Calculated properties

crystal; space group; system; functional; remark; result
BaSrHfTiO6; F-43m; -; MACE-MPA-0 (machine-learned potential); -; bulk modulus B 166 GPa
Mo3CrN4; P-3m1; +0.8% uniaxial strain along [1-100]; PBEsol; -; V/N 9.4 A^3/atom
1T-platinum(IV) selenide; P-3m1, #164; +1.6% biaxial strain in the (0001) plane; PBE+D3(BJ); -; "DOS within ~0.2 eV of EF 0.241 states/eV per atom; strain energy per atom 6.033 meV/atom; average in-plane stress (tensile positive) 3.030 GPa"
Zn2SnSiO6; R3; +2% biaxial strain in the (0001) plane; optB88-vdW; -; hole effective mass (harmonic mean over directions) 2.829 m₀
MnFeTi2O6; R3, #146; -; r2SCAN; not the ground state; total magnetic moment per atom 0.90 μ_B/atom
SrNi5; P6/mmm; -; PBEsol; without LO-TO splitting; highest phonon wavenumber at q = 0 (without LO–TO splitting) 288 1/cm
Sr2AgAuP2; P-6m2; -; PBE; doubtful; DOS within ~0.2 eV of EF 0.035 states/eV per atom
ScBa2Ni3O7; Pmmm, #47; at 8 GPa; HSEsol; -; total magnetic moment per atom 0.24 μ_B/atom